Calculated properties

Task: estimate the r2SCAN+rVV10 result for stannite-type Cu2ZnGeTe4 (remark: only rough, in a semimetal).
Answer: middle principal plasma frequency normalised by the highest 1

Q: What does r2SCAN give for trigonal Ba8Ti3Nb4O24 (P3m1)?
A: The calculated band gap is 2.50 eV.